Simulation summary

r2SCAN run on c-silicon, complex formed by interstitial hydrogen and substitutional gold, charge +1, C1 symmetry, local vibrational mode: the highest of 2, mainly a stretch of Au-H (remark: a nearby empty level may soften the modes too much) finished: harm. freq. = 1512 cm⁻¹, ω_harm (64-site cell, 1 k-point) = 1471 cm⁻¹, harmonic frequency with the defect's H replaced by D = 1073 cm⁻¹
r2SCAN+rVV10 run on a-SiO2 terminated by OH at an areal density of 4.1 nm⁻², loss peak (mostly the O-H stretch of OH bonded to Si) in the infrared difference spectrum (after less before, reacting groups only, field normal to the surface, 20 cm-1 line width) of the step O-H* + HfCl4 → O-HfCl3* + HCl, cell area 1.5 nm² (remark: such values missed their lab check in r2SCAN+rVV10; one small patch, and a learned potential made the glass; the product may have lower forms) finished: harm. freq. = 3850 cm⁻¹